Calculated properties

tetragonal ZrGa₂Al (P4/mmm, #123), (211) facet; r2SCAN; specific surface energy 1.06 J m⁻²
pyrochlore Lu2V2O7 (Fd-3m); r2SCAN, with the LDA for the positron; lifetime of delocalized positrons in the perfect lattice 136 ps
Ag2Ga (P-62m), (10-10) surface; r2SCAN; electron work function 4.45 eV
monoclinic Mo₃Ni₂₀B₆ (C2/m, #12); r2SCAN; formation enthalpy -0.15 eV per atom
trigonal Zr₂NS₂ (P3̄m1, #164); r2SCAN; volumetric mass density 4.69 g/cm^3; cohesive energy (E_coh) 6.17 eV per atom; N(E_F) 0.236 per eV per atom
Pb2TiS4 (Pbam), (101) surface; r2SCAN+rVV10; specific surface energy 0.35 J m⁻²
tetragonal In₂GaAlSb₄ (I4̄, #82), (100) facet; r2SCAN; specific surface energy 0.64 J m⁻²
monoclinic Ga₁₄TcSiN₁₆ (Cm, #8); HSE06; theoretical bandgap energy 1.26 eV
SnO2 (Pbca); HSEsol; formation enthalpy -1.72 eV per atom [experiment: SnO2 (tetragonal, P42/mnm): formation enthalpy = -580.7 kJ/mol (298 K)]
cubic Ag₃Sn₂Si₃P₆ (I4̄3m, #217); r2SCAN+rVV10; theoretical bandgap energy 0.32 eV
orthorhombic YZr₂V₃N₃ (Pmm2, #25), (100) facet; r2SCAN; specific surface energy 1.20 J m⁻²
orthorhombic Mg₃CdS₄ (Pmn2₁, #31); HSE06; theoretical bandgap energy 3.93 eV
orthorhombic LiMgAl (Fddd, #70); r2SCAN; mean atomic volume 20.6 Å3/atom
tetragonal Re₃TcGa₂Al₂Si₄ (P4mm, #99), (112) facet; r2SCAN (remark: may be polar); specific surface energy 2.40 J m⁻²
triclinic Cr₂Hf₂VReO₁₆ (P1̄, #2); r2SCAN+rVV10; net magnetization 0.00 μB per atom
monoclinic MgWO₄·H₂O (P2₁/c, #14); r2SCAN; modulus of elasticity in shear 26 GPa; elastic modulus 64 GPa